orthorhombic NbMo(0 1 0) slab [#65], t_film = 13.8 Å; DFT-PBE; work function: 4.49 eV